{"compound": "AlIn3P2As2", "space_group": "Cm", "system": "(100) in-plane biaxial strain of +3%", "method": "LDA", "remark": "doubtful: the gap is so narrow that the bands may be inverted", "hole eff. mass (directional harmonic avg.) [mₑ]": 0.335}
{"compound": "WHfLi2O6", "space_group": "C2", "system": "uniaxial strain ∥ [001]: +1.6%, transverse dimensions constant", "method": "PBE", "remark": "doubtful", "hole eff. mass (directional harmonic avg.) [mₑ]": 2.463}
{"compound": "TiWO5", "space_group": "Cc", "system": "+2.4% biaxial strain in the (100) plane, other dimensions held", "method": "PBE", "remark": "doubtful", "hole eff. mass (directional harmonic avg.) [mₑ]": 2.777}
{"compound": "Si3GeO8", "space_group": "P2", "method": "LAK", "hole eff. mass (directional harmonic avg.) [mₑ]": 1.079}
{"compound": "SnBrI", "system": "sheet, on the lattice of PbBrI", "method": "PBE+D3(BJ)", "remark": "doubtful", "hole eff. mass (directional harmonic avg.) [mₑ]": 2.337}
{"compound": "Rb6BiAs", "space_group": "P4/mmm", "system": "at 6 GPa", "method": "PBE+D3(BJ)", "remark": "doubtful", "hole eff. mass (directional harmonic avg.) [mₑ]": 0.760}
{"compound": "HfGeSi2O8", "space_group": "Imm2", "system": "P = 10 GPa", "method": "PBEsol", "hole eff. mass (directional harmonic avg.) [mₑ]": 1.499}
{"compound": "NbTaLi2O6", "space_group": "C2", "system": "under biaxial strain of +2% in the (100) plane, other dimensions fixed", "method": "PBEsol", "hole eff. mass (directional harmonic avg.) [mₑ]": 1.579, "strain energy per atom [meV per atom]": 4.263, "mean in-plane stress σ_∥ (positive = tensile) [GPa]": 3.214}